Simulation summary

gallium oxide [Cmcm, orthorhombic], fixed Al2O3 cell by evGW0@r2SCAN → calculated band gap 5.31 eV [measured: unstrained Ga2O3 (C2/m): band gap 4.8 eV]